| formula | theory | remark | thermochemical threshold at 0 K [eV] |
|---|---|---|---|
| gas-phase dissociative ionization e⁻ + AlCpH → AlH⁺ + Cp + 2 e⁻ | B2GP-PLYP-D3(BJ)//ωB97X-D3(BJ) | not checked against measurements | 10.26 |